| compound | space group | system | theory | remark | result |
|---|---|---|---|---|---|
| Mg8Cd15SnS24 | P1, No. 1 | - | r²SCANh | - | computed band gap 1.76 eV |
| antiperovskite Fe3RhN | - | - | r2SCAN | - | computed band gap 0.00 eV |
| TaO2 | I41/a, No. 88 | NSP calculation | HSE06 | - | ΔH_f -2.70 eV atom⁻¹ |
| MnFe2Sn3 | Cmmm | - | r2SCAN | 47% if the elements aren't told apart | percentage area of the main crystallographic form in the equilibrium habit 31 % |